{"formula": "In₂GeTe", "sg": "I4̄2d, no. 122", "xc": "the RPA on a second structure type (on r2SCAN's orbitals)", "relative energy of the α-NaFeO2-type form by the RPA [meV per atom]": 137, "absolute RPA energy difference from the α-NaFeO2-type form [meV per atom]": 137}
{"formula": "chalcopyrite MgSnP₂", "xc": "the RPA on a second structure type (on r2SCAN's orbitals)", "relative energy of the α-NaFeO2-type form by the RPA [meV per atom]": 187, "absolute RPA energy difference from the α-NaFeO2-type form [meV per atom]": 187}